DFT results

P6$_{3}$/mmc MoS$_{2}$(0001) on Fm$\bar{3}$m SrF$_{2}$(111) | r²SCAN+rVV10 | work of separation W$_{sep}$ 0.274 J/m² | shortest interatomic distance across the interface 2.91 Å | interface dipole barrier -0.00706 eV
Na$_{2}$O(111) (antifluorite structure) covered by Ir(001) | r²SCAN+rVV10 (remark: this method failed a lab check: a work of adhesion's change between two substrates) | work of separation W$_{sep}$ 0.830 J/m² | W$_{adh}$ (upper limit 2 × metal surface energy) 0.834 J/m² | equilibrium wetting angle θ$_{eq}$ 140 deg
Pd(111) on LaScO3(100) (orthorhombic perovskite structure) | r²SCAN+rVV10 (remark: this method failed a lab check: a work of adhesion's change between two substrates) | work of separation W$_{sep}$ 1.45 J/m² | W$_{adh}$ (upper limit 2 × metal surface energy) 1.45 J/m² | equilibrium wetting angle θ$_{eq}$ 103 deg
Cmc2$_{1}$ Bi$_{2}$GeO$_{5}$(100) on P2$_{1}$/m ZrS$_{3}$(001) | r²SCAN+rVV10 | work of separation W$_{sep}$ 0.311 J/m² | shortest interatomic distance across the interface 3.06 Å | interface dipole barrier 0.261 eV
Pm$\bar{3}$m BaMoO$_{3}$(111) on P6$_{3}$/mmc Mg(0001) | r²SCAN+rVV10 | work of separation W$_{sep}$ 1.63 J/m² | shortest interatomic distance across the interface 2.23 Å | contact potential 0.182 eV
P6/mmm ThIr$_{5}$(10$\bar{1}$0) on Fm$\bar{3}$m TaN(100) | r²SCAN+rVV10 | work of separation W$_{sep}$ 3.45 J/m² | shortest interatomic distance across the interface 2.49 Å | contact potential 2.42 eV
P63/mmc Mg(0001) on P4/mmm BaNb4O6(001) | r²SCAN+rVV10 | work of separation W$_{sep}$ 1.13 J/m² | shortest interatomic distance across the interface 2.02 Å | contact potential 0.684 eV
P2$_{1}$/m MoTe$_{2}$(001) on I4/mcm Mo$_{5}$Si$_{3}$(110) | r²SCAN+rVV10 | work of separation W$_{sep}$ 1.44 J/m² | shortest interatomic distance across the interface 2.66 Å | contact potential 0.228 eV
P6$_{3}$/mmc Ru(0001) on R$\bar{3}$m Ti$_{5}$Al$_{2}$C$_{3}$(0001) | r²SCAN+rVV10 | work of separation W$_{sep}$ 5.47 J/m² | shortest interatomic distance across the interface 2.52 Å | contact potential 0.380 eV
Fm$\bar{3}$m ThO$_{2}$(111) on P6$_{3}$/mmc MoTe$_{2}$(0001) | r²SCAN+rVV10 | work of separation W$_{sep}$ 0.409 J/m² | shortest interatomic distance across the interface 3.18 Å | interface dipole barrier -0.184 eV
R$\bar{3}$m AgInO$_{2}$(01$\bar{1}$2) on Fd$\bar{3}$m Si(111), lattice match 2 | r²SCAN+rVV10 | work of separation W$_{sep}$ 2.24 J/m² | shortest interatomic distance across the interface 1.67 Å | interface dipole barrier -0.392 eV
Fm$\bar{3}$m TiN(100) on P2/c InTaO$_{4}$(110) | r²SCAN+rVV10 (remark: this method failed a lab check: work of separation) | work of separation W$_{sep}$ 1.55 J/m²
Fm$\bar{3}$m PtIn$_{2}$(110) on I4/mmm Ba$_{2}$ZnN$_{2}$(110) | r²SCAN+rVV10 (remark: this method failed a lab check: work of separation) | work of separation W$_{sep}$ 0.845 J/m²
P$\bar{6}$m2 TaN(10$\bar{1}$0) on Cmcm FeAl$_{6}$(001) | r²SCAN+rVV10 | work of separation W$_{sep}$ 1.99 J/m² | shortest interatomic distance across the interface 1.81 Å | contact potential 0.949 eV
Pbcm TlF(001) on F$\bar{4}$3m InP(110) | r²SCAN+rVV10 | work of separation W$_{sep}$ 0.579 J/m² | shortest interatomic distance across the interface 2.14 Å | interface dipole barrier -1.09 eV
Fm-3m Ar(100) on I41/a CaZnF4(001) | r²SCAN+rVV10 | work of separation W$_{sep}$ 0.0867 J/m² | shortest interatomic distance across the interface 3.64 Å | interface dipole barrier -0.0216 eV
F$\bar{4}$3m BP(110) on R3m RbIO$_{3}$(11$\bar{2}$0), lattice match 2 | r²SCAN+rVV10 | work of separation W$_{sep}$ 1.43 J/m² | shortest interatomic distance across the interface 1.28 Å | interface dipole barrier 0.867 eV
C2/m Zn$_{2}$V$_{2}$O$_{7}$(110) on P6$_{3}$/mmc MoSe$_{2}$(0001) | r²SCAN+rVV10 | work of separation W$_{sep}$ 0.311 J/m² | shortest interatomic distance across the interface 3.10 Å | interface dipole barrier 0.381 eV
P2/c MgWO$_{4}$(010) on P3$_{2}$21 SiO$_{2}$(01$\bar{1}$1) | r²SCAN+rVV10 | work of separation W$_{sep}$ 0.659 J/m² | shortest interatomic distance across the interface 1.68 Å | interface dipole barrier -0.878 eV
Fm$\bar{3}$m NaI(110) on Fddd Sc$_{2}$S$_{3}$(001) | r²SCAN+rVV10 | work of separation W$_{sep}$ 0.472 J/m² | shortest interatomic distance across the interface 2.71 Å | interface dipole barrier -0.652 eV
P6$_{3}$/mmc Hf(0001) on P$\bar{3}$m1 BaMg$_{2}$Bi$_{2}$(0001) | r²SCAN+rVV10 (remark: this method failed a lab check: work of separation) | work of separation W$_{sep}$ 1.79 J/m²
P$\bar{3}$m1 Ni$_{2}$In$_{3}$(0001) on Pnma BaSi$_{2}$O$_{5}$(100) | r²SCAN+rVV10 (remark: this method failed a lab check: work of separation) | work of separation W$_{sep}$ 0.486 J/m²
P4$_{1}$2$_{1}$2 MgAs$_{4}$(100) on I$\bar{4}$2d CuInS$_{2}$(110) | r²SCAN+rVV10 | work of separation W$_{sep}$ 0.709 J/m² | shortest interatomic distance across the interface 2.36 Å | interface dipole barrier -0.460 eV
I$\bar{4}$ Ni$_{3}$P(110) on I$\bar{4}$2m Cu$_{2}$HgGeS$_{4}$(110) | r²SCAN+rVV10 (remark: this method failed a lab check: work of separation) | work of separation W$_{sep}$ 1.32 J/m²
F$\bar{4}$3m ZnSe(110) on R$\bar{3}$m KHoS$_{2}$(10$\bar{1}$4) | r²SCAN+rVV10 | work of separation W$_{sep}$ 0.540 J/m² | shortest interatomic distance across the interface 2.39 Å | interface dipole barrier 1.28 eV
Cmce KO(110) on P6$_{3}$/mmc BN(0001) | r²SCAN+rVV10 | work of separation W$_{sep}$ 0.363 J/m² | shortest interatomic distance across the interface 1.60 Å | interface dipole barrier -1.91 eV
I4$_{1}$/a BaWO$_{4}$(001) on P$\bar{4}$m2 AlInAs$_{2}$(001) [zincblende (100)] | r²SCAN+rVV10 | work of separation W$_{sep}$ 0.769 J/m² | shortest interatomic distance across the interface 2.39 Å | interface dipole barrier -0.992 eV
Fm$\bar{3}$m Pt(100) on I4/mcm Ta$_{2}$B(001) | r²SCAN+rVV10 | work of separation W$_{sep}$ 6.87 J/m² | shortest interatomic distance across the interface 2.60 Å | contact potential 0.742 eV
P4/nmm Ta$_{2}$Se(001) on R$\bar{3}$m RbHoS$_{2}$(0001) | r²SCAN+rVV10 (remark: this method failed a lab check: work of separation) | work of separation W$_{sep}$ 0.281 J/m²
P$\bar{1}$ HfZrO$_{4}$(001) [baddeleyite (001)] on P$\bar{3}$m1 Ge$_{2}$Sb$_{2}$Te$_{5}$(0001) | r²SCAN+rVV10 | work of separation W$_{sep}$ 0.344 J/m² | shortest interatomic distance across the interface 3.13 Å | interface dipole barrier 0.238 eV
R$\bar{3}$m Bi(0001) on Fm$\bar{3}$m Cu(111), lattice match 2 | r²SCAN+rVV10 | work of separation W$_{sep}$ 1.27 J/m² | shortest interatomic distance across the interface 2.80 Å | contact potential -1.06 eV
F$\bar{4}$3m CdSe(110) on Fm$\bar{3}$m K$_{2}$S(110) | r²SCAN+rVV10 | work of separation W$_{sep}$ 0.630 J/m² | shortest interatomic distance across the interface 2.52 Å | interface dipole barrier 2.09 eV